{"compound": "Zn4B6O13", "space_group": "I-43m", "method": "r2SCAN meta-GGA", "rms displacement along one axis at 298 K (Zn) [Å]": 0.069, "rms displacement along one axis at 298 K (B) [Å]": 0.060, "rms displacement along one axis at 298 K (O) [Å]": 0.066}
{"compound": "rhombohedral Cs2B12Cl12", "space_group": "R-3", "method": "r2SCAN meta-GGA", "rms displacement along one axis at 298 K (Cs) [Å]": 0.222, "rms displacement along one axis at 298 K (B) [Å]": 0.170, "rms displacement along one axis at 298 K (Cl) [Å]": 0.210}
{"compound": "rhombohedral Sr6CaHfB6O18", "space_group": "R-3", "method": "r2SCAN meta-GGA", "rms displacement along one axis at 298 K (Sr) [Å]": 0.091, "rms displacement along one axis at 298 K (Ca) [Å]": 0.083, "rms displacement along one axis at 298 K (Hf) [Å]": 0.067, "rms displacement along one axis at 298 K (B) [Å]": 0.081, "rms displacement along one axis at 298 K (O) [Å]": 0.099}
{"compound": "monoclinic W3La2O12", "space_group": "C2/c", "method": "r2SCAN meta-GGA", "rms displacement along one axis at 298 K (La) [Å]": 0.080, "rms displacement along one axis at 298 K (W) [Å]": 0.084, "rms displacement along one axis at 298 K (O) [Å]": 0.111}
{"compound": "triclinic ZrNa2Ge2O7", "space_group": "P-1", "method": "r2SCAN meta-GGA", "rms displacement along one axis at 298 K (Na) [Å]": 0.134, "rms displacement along one axis at 298 K (Zr) [Å]": 0.070, "rms displacement along one axis at 298 K (Ge) [Å]": 0.072, "rms displacement along one axis at 298 K (O) [Å]": 0.104}
{"compound": "wurtzite-stannite HgCu2GeS4", "space_group": "Pmn2_1", "method": "r2SCAN meta-GGA", "rms displacement along one axis at 298 K (Cu) [Å]": 0.127, "rms displacement along one axis at 298 K (Hg) [Å]": 0.141, "rms displacement along one axis at 298 K (Ge) [Å]": 0.089, "rms displacement along one axis at 298 K (S) [Å]": 0.099}
{"compound": "half-Heusler MgCuSb", "space_group": "F-43m", "method": "r2SCAN meta-GGA", "rms displacement along one axis at 298 K (Mg) [Å]": 0.105, "rms displacement along one axis at 298 K (Cu) [Å]": 0.096, "rms displacement along one axis at 298 K (Sb) [Å]": 0.079}
{"compound": "kukharenkoite-(La) (Ba2LaC3O9F)", "method": "r2SCAN meta-GGA", "rms displacement along one axis at 298 K (Ba) [Å]": 0.091, "rms displacement along one axis at 298 K (La) [Å]": 0.077, "rms displacement along one axis at 298 K (C) [Å]": 0.088, "rms displacement along one axis at 298 K (O) [Å]": 0.111, "rms displacement along one axis at 298 K (F) [Å]": 0.116}
{"compound": "tetragonal FeSb2O6", "space_group": "P4_2/mnm", "method": "r²SCAN+U", "rms displacement along one axis at 298 K (Fe) [Å]": 0.064, "rms displacement along one axis at 298 K (Sb) [Å]": 0.050, "rms displacement along one axis at 298 K (O) [Å]": 0.073}
{"compound": "rhombohedral YInB2O6", "space_group": "R-3", "method": "r2SCAN meta-GGA", "rms displacement along one axis at 298 K (Y) [Å]": 0.072, "rms displacement along one axis at 298 K (In) [Å]": 0.066, "rms displacement along one axis at 298 K (B) [Å]": 0.073, "rms displacement along one axis at 298 K (O) [Å]": 0.085}
{"compound": "orthorhombic RbInSe2O6", "space_group": "Pnma", "method": "r2SCAN meta-GGA", "rms displacement along one axis at 298 K (Rb) [Å]": 0.141, "rms displacement along one axis at 298 K (In) [Å]": 0.092, "rms displacement along one axis at 298 K (Se) [Å]": 0.098, "rms displacement along one axis at 298 K (O) [Å]": 0.127}
{"compound": "Gd2W4O15", "space_group": "P21/c", "method": "r2SCAN meta-GGA", "rms displacement along one axis at 298 K (Gd) [Å]": 0.083, "rms displacement along one axis at 298 K (W) [Å]": 0.087, "rms displacement along one axis at 298 K (O) [Å]": 0.126}
{"compound": "orthorhombic AlRu2Y2", "space_group": "Immm", "method": "r2SCAN meta-GGA", "rms displacement along one axis at 298 K (Y) [Å]": 0.091, "rms displacement along one axis at 298 K (Ru) [Å]": 0.098, "rms displacement along one axis at 298 K (Al) [Å]": 0.092}
{"compound": "tetragonal ordered In0.5Al0.5N", "space_group": "I-42d", "method": "r2SCAN meta-GGA", "rms displacement along one axis at 298 K (In) [Å]": 0.065, "rms displacement along one axis at 298 K (Al) [Å]": 0.060, "rms displacement along one axis at 298 K (N) [Å]": 0.066}
{"compound": "AuIrS2", "space_group": "R-3m", "method": "r2SCAN meta-GGA", "rms displacement along one axis at 298 K (Au) [Å]": 0.115, "rms displacement along one axis at 298 K (Ir) [Å]": 0.060, "rms displacement along one axis at 298 K (S) [Å]": 0.070}
{"compound": "monoclinic CdP2O6", "space_group": "C2/c", "method": "r2SCAN meta-GGA", "rms displacement along one axis at 298 K (Cd) [Å]": 0.097, "rms displacement along one axis at 298 K (P) [Å]": 0.093, "rms displacement along one axis at 298 K (O) [Å]": 0.125}